Computed values

Q: What does optPBE-vdW give for Ge substituting for C in Cr2GaC MAX phase (P63/mmc) (1 in 8) (remark: doubtful: it includes the strain energy of another functional's geometry)?
A: The substitution energy is 3.85 eV.

Q: What does LDA give for a rubidium substitutional on potassium in K2NaZnF6 (No. 87) (1 in 6) (remark: doubtful: it includes the strain energy of another functional's geometry)?
A: The substitution energy is -0.06 eV.

Task: estimate the PBEsol+D3(BJ) result for Bi replacing As (Bi(As)) (site 3 of 4) in ordered In0.5Ga2.5NAs2 (Pm) (1/8 substitution) (remark: doubtful: it includes the strain energy of another functional's geometry).
Answer: substitution energy 1.22 eV

Task: estimate the HSE result for a (110) slab of Ni3Sr2 (thickness of about 9 Å, with substitution of the outermost Sr by Ca).
Answer: calculated band gap 0.00 eV

Task: estimate the PET-OMat-S (machine-learned potential) result for the (001) surface of HfCoAs (Pnma) (10.7 Å film).
Answer: E_surf 1.88 J m⁻²

Task: estimate the r²SCAN result for Bi2Cs3CuRb2 (R-3m).
Answer: second-order elastic constant C44 3.82 GPa, ν_VRH 0.303, polycrystalline longitudinal sound velocity 2.111 km s⁻¹, vt (polycrystal) 1.122 km s⁻¹ and Debye temperature derived from elastic moduli 105.5 K

Q: What does GGA-PBEsol give for As2GaY6 (P-62m) (remark: doubtful: the cell is unstable against strain in DFT)?
A: The second-order elastic constant C11 is 59.40 GPa, the second-order elastic constant C12 is 109.8 GPa, the second-order elastic constant C13 is 40.88 GPa, the second-order elastic constant C33 is 90.97 GPa and the second-order elastic constant C44 is 41.70 GPa.

Task: estimate the GGA-PBEsol result for P replacing Si (P(Si)) (site 6 of 6) in ordered Sn0.1Ge0.3Si0.6 (R3m) (1/42 substitution) (remark: doubtful).
Answer: substitution energy 0.29 eV

Task: estimate the r²SCAN result for an ordered KTe0.5Se1.5(001) slab (P2_1/c) (18.8 Å thin film).
Answer: ionization potential (IP) 5.47 eV

Task: estimate the r²SCAN result for InSn3 (I4/mmm) (remark: doubtful).
Answer: mean density of states in a window of roughly ±0.4 eV centred on EF 0.479 states/eV per atom

Q: What does PET-OMat-S (machine-learned potential) give for FeRu2B3 (R32)?
A: The ΔHf is -0.24 eV/atom.

Q: What does r²SCAN give for AgPt6Zr (P4/mmm)?
A: The ΔHf is -0.59 eV/atom.

Q: What does HSE give for a Mg5PdRh4(110) slab (P4/mmm) (8.8 Å thin film)?
A: The workfunction is 4.24 eV.

Q: What does TM give for Bi replacing Ti (Bi(Ti)) (6-fold site) in LiO6ScTi2 (R3) (1/8 substitution) (remark: doubtful: it includes the strain energy of another functional's geometry)?
A: The substitution energy is 7.15 eV.

Q: What does r²SCAN give for a neutral Al monovacancy (V(Al)) in Al2PtRu (P4/mmm) (simulation box of 32 atoms)?
A: The average outward movement of the atoms coordinating the defect site is 0.005 Å and the maximum displacement of a host atom from its unrelaxed position is 0.056 Å.

Q: What does rMS-RPBEl give for F replacing O (F(O)) (site 4 of 4) in Ba3O9Sn2Ta (P4/mmm) (1/18 substitution)?
A: The mean density of states in a window of roughly ±0.4 eV centred on EF is 0.125 states/eV per atom.